DFT results

Task: estimate the DFT (PBEsol) result for In4Al3As2Bi5 (space group R3m).
Answer: calculated electronic band gap 0.00 eV

Task: estimate the AM05 result for TaVIr2O8 (space group Immm) (-0.5% biaxial strain in the (001) plane).
Answer: magnetic moment 0.08 μ_B/atom

Q: What does r2SCAN meta-GGA give for BaPtInSn2 (space group Imm2)?
A: The λ_ep is 0.501 and the electron mean free path (EMFP) at 300 K is 7.153 nm.

Q: What does DFT (PBEsol) give for V2AuCu (space group P4/mmm)?
A: The ρ(300 K) is 21.5 micro-ohm cm.

Task: estimate the vdW-DF-cx result for HfSiO4 (hafnium silicate) (space group I4_1/amd) (+2% biaxial strain in the (110) plane).
Answer: calculated electronic band gap 5.06 eV
In experiments on unstrained HfSiO4 (amorphous), the band gap is 6.0 eV.

Q: What does DFT (PBEsol) give for Mg2Cd4TeSSe4 (space group C2/m) (remark: without LO-TO splitting)?
A: The top zone-centre optical mode is 241 cm-1.

Q: What does DFT (PBEsol) give for Fe3GaSi2 (space group P6/mmm) (+0.8% biaxial strain in the (0001) plane)?
A: The calculated electronic band gap is 0.00 eV.

Q: What does r2SCAN meta-GGA give for CdZn2S3 (space group Cc) (at 8 GPa)?
A: The lowest ω_opt(Γ) (< 0 if imaginary) is 43.89 cm-1, the direction-averaged optical dielectric constant is 5.506 and the directionally averaged long-wavelength refractive index is 2.346.